DFT results

| formula | symmetry | system | method | remark | result |
|---|---|---|---|---|---|
| cubic RuTi | Pm-3m, no. 221 | Os diffusion via vacancies, replacing ruthenium, with a ruthenium-site vacancy as its partner | RPBE on r2SCAN geometries | not checked against measurements; activation energies built on it missed their lab check | migration barrier (in all three dimensions) 4.78 eV; top of the highest hop in which the guest moves (above the lowest guest-vacancy pair) 4.78 eV |
| α-cristobalite SiO2(101) with 4.9 single silanols per nm² | - | band of the O-H stretch of weakly hydrogen-bonded OH bonded to Si (the lower in wavenumber of 2 such; one mode per cell) at the reacting site after the step La-O-H* + HfCl4 → La-O-HfCl3* + HCl (earlier: LaCp3 binds at O-H and loses Cp as CpH, then H2O replaces the grafted group's Cp with OH, releasing CpH (twice)), 1.6 nm² cell | rev-vdW-DF2 | the product may have lower forms | mean length of the stretching bonds 0.980 Å |
| orthorhombic Mo2C | Pbcn, no. 60 | Ta impurity, chemical-potential range limited by precipitation of the pure elements or by vacancies forming spontaneously, without other compounds as competing phases | PBEsol on r2SCAN geometries | the same calculation in r2SCAN missed its lab check | equilibrium activation energy of diffusion by Mo vacancies, from its most stable site (Mo-rich) 5.67 eV; equilibrium activation energy of diffusion by Mo vacancies, from its most stable site (C-rich) 5.36 eV |
| amorphous Zr2Al2O7 | - | one N2 molecule, at one cell's lowest site, centred 2.17 Å from the nearest atom of the undisturbed glass, closest contact N to Zr 2.47 Å | PBE0-D3(BJ) on r2SCAN+rVV10 geometries | not checked against measurements; a learned potential made the glass; bonds of the glass change; for the intact gas, which may also react with the glass | solution energy (from the free gas, negative if bound) 1.27 eV |
| a single Mo adatom on bare C54-TiSi2(001) | - | - | RPBE | the same calculation in r2SCAN+rVV10 missed its lab check on metal adatoms; the adatom is metastable, as it's lower once it enters or rearranges the surface; the thin slab distorts; the surface is metastable, as it has a lower form | adsorption energy from the free atom (negative if bound) -3.805 eV |
| interstitial H near the interface of SiO2 on relaxed Si0.75Ge0.25(001) | - | Si0.75Ge0.25, 8.6 Å from interface 1, bonding to Si: 2 at charge +1, 1 at charge -1 | HSE06 | one site in one model; its depth differs with its charge; this method missed its lab check; includes rebonding | mass-weighted displacement ΔQ between the charge states (+1/-1) 5.5 amu^½ Å |
| gaseous Co(CF3)(CO)2 | - | name: dicarbonyl(trifluoromethyl)cobalt | ωB97M-V//ωB97X-D3(BJ) | not checked against measurements; a ground state's spin is unsure | adiabatic ionization energy 7.94 eV |
| an O vacancy near the interface of amorphous Al2O3 on amorphous SiO2 | - | 1.7 Å into the amorphous SiO2 from interface 1 | HISS | one site in one model; the same calculation in HSE06 missed its lab check | transition level above valence band of amorphous Al2O3 (+2/0) 3.37 eV |
| the reaction SiH2Cl2* → SiH2Cl* + Cl* on Si-terminated CoSi2(111) precovered with 9.0 Cl per nm² | - | 1.12 nm² cell | rev-vdW-DF2 | not checked against measurements; the surface itself rearranges; the layer rearranges into a higher form than its reference, and a lower one may exist; may include a further rebuilding of the surface | reaction energy (each species adsorbed separately) 1.45 eV |
| amorphous ternary oxide containing indium and gallium in a mole ratio of 1 to 1 | - | In atom (bonded to 5 O; to 6 O without the defect; 3.05 Å from the defect) at an O vacancy with one H 3.2 Å away (charge -1; as H on metal; the missing O was bonded to 3 In and 1 Ga; the metals nearest to the vacant site are Ga at 1.7 Å, In at 1.8 Å, In at 2.5 Å, Ga at 3.6 Å and Ga at 3.7 Å) | r²SCAN | not checked against measurements; a learned potential made the glass; metals trap two of the electrons, and in HSE06 such forms are almost never as stable as charge +1; without the cell's charged background, about 0.2 eV higher per unit of positive charge; with the core hole its sign may differ | initial-state In 1s binding-energy shift (relative to its element's mean in the defect-free film) -0.11 eV; initial-state In 1s binding-energy shift (relative to the same atom without the defect) 0.18 eV |
| amorphous ternary oxide containing indium and zinc in a mole ratio of 2 to 1 | - | Zn atom (bonded to 4 O; 3.48 Å from the defect) at interstitial H (charge -1; as H on metal; nearest metals In at 1.8 Å, In at 1.9 Å, Zn at 2.6 Å, In at 3.2 Å and Zn at 3.5 Å) | r²SCAN | not checked against measurements; a learned potential made the glass; usually not the lowest form at this charge; without the cell's charged background, about 0.2 eV higher per unit of positive charge; with the core hole its sign may differ | initial-state Zn 1s binding-energy shift (relative to its element's mean in the defect-free film) -0.39 eV; initial-state Zn 1s binding-energy shift (relative to the same atom without the defect) 0.11 eV |
| Ta(CH3O)5* → Ta(CH3O)4* + CH3O* on the N-terminated ε-TaN(10-11) surface | - | - | optB88-vdW//rev-vdW-DF2 | the same calculation in rev-vdW-DF2 missed its lab check | activation barrier from the adsorbed reactant 0.39 eV; energy of the transition state relative to the gas-phase reactant -4.41 eV |